Computed values

Task: estimate the binary-encounter-Bethe (BEB) theory on Hartree-Fock orbitals with an ωB97M-V threshold result for gaseous dmp (name: 3-dimethylaminopropyl radical) (remark: not checked against measurements).
Answer: total electron ionization cross section at 50 eV 14.4 Å², total electron ionization cross section at 70 eV 15.4 Å², total electron ionization cross section at 100 eV 15.1 Å², total electron ionization cross section at 200 eV 12.0 Å², total electron ionization cross section at 500 eV 7.05 Å² and total electron ionization cross section at 1000 eV 4.28 Å²

Q: What does binary-encounter-Bethe (BEB) theory on Hartree-Fock orbitals with an ωB97M-V threshold give for gaseous GeEt3 (name: triethylgermanium) (remark: not checked against measurements)?
A: The total electron ionization cross section at 50 eV is 19.6 Å², the total electron ionization cross section at 70 eV is 20.5 Å², the total electron ionization cross section at 100 eV is 19.6 Å², the total electron ionization cross section at 200 eV is 15.2 Å², the total electron ionization cross section at 500 eV is 8.77 Å² and the total electron ionization cross section at 1000 eV is 5.27 Å².